Compound & Symmetry & Theory & Result \\
\hline
Ag2SeO3 & P21/c & r2SCAN meta-GGA & elastic stiffness C46 -1.6 GPa \\
C$_7$H$_6$ClN$_5$Zn & Cc, No. 9 & HSE06 hybrid DFT & theoretical energy gap 4.56 eV \\
B$_2$Mg$_2$PdRh$_5$ & P4/mbm, No. 127 & r2SCAN meta-GGA & imaginary dielectric function ε$_2$ (interband only) at 3 eV 11; imaginary dielectric function ε$_2$ (interband only) at 5 eV 6.7 \\
O$_6$SnTeZn & P321, No. 150 & r2SCAN meta-GGA & bulk modulus divided by modulus of rigidity 2.45; speed of longitudinal sound waves 6.16 km s⁻¹; shear-wave speed c$_s$ 3.17 km s⁻¹; mean sound velocity v$_m$ 3.55 km s⁻¹; Debye temperature 467 K; minimum phonon thermal conductivity 1.4 W m-1 K-1 \\